Calculated properties

- W4MoSi10 (C2/m): r²SCAN+rVV10 near-Fermi-level density of states (DOS, window half-width ≈ 0.4 eV) 0.096 states/eV per atom
- Ta2NbW5 (P2/m), Hf substituting for Ta (next to 2 Nb, 2 Ta and 4 W), 25% Hf: DFT (r2SCAN) near-Fermi-level density of states (DOS, window half-width ≈ 0.4 eV) 0.645 states/eV per atom
- Pd₃B (P6₃22): hybrid DFT (HSE06) near-Fermi-level density of states (DOS, window half-width ≈ 0.4 eV) 0.255 states/eV per atom
- Nb4Rh4AsP3 (Pm): DFT (r2SCAN) near-Fermi-level density of states (DOS, window half-width ≈ 0.4 eV) 0.586 states/eV per atom, isotropic shear modulus μ (Hill approximation) 86.02 GPa, Young's modulus (Voigt–Reuss–Hill average) 230.1 GPa, mixing energy relative to NbRhP and NbRhAs in the Pnma structure 1.053 meV atom⁻¹, Voigt-Reuss-Hill Poisson ratio ν_VRH 0.338, longitudinal wave velocity of the polycrystalline aggregate 6.218 km s⁻¹
- LaScPd₁₀Ge₄ (C2/m): AM05 near-Fermi-level density of states (DOS, window half-width ≈ 0.4 eV) 0.469 states/eV per atom
- HfV₂SnS₈ (Pm): DFT (LDA) near-Fermi-level density of states (DOS, window half-width ≈ 0.4 eV) 0.543 states/eV per atom, spin polarization near the Fermi level 30.56 %, maximum local spin moment 0.778 μ_B
- V₃Fe (Pm3̄n), Mn incorporated on the Fe sublattice (Mn_Fe), 1/8 substitution: WC near-Fermi-level density of states (DOS, window half-width ≈ 0.4 eV) 0.887 states/eV per atom
- TiFe₂Ir (F4̄3m), Ru incorporated on the Ir sublattice (Ru_Ir), 1/8 substitution: DFT (r2SCAN) (remark: doubtful) near-Fermi-level density of states (DOS, window half-width ≈ 0.4 eV) 0.420 states/eV per atom, spin polarization near the Fermi level -15.69 %, total spin magnetic moment of the cell 40.12 μ_B, maximum local spin moment 3.131 μ_B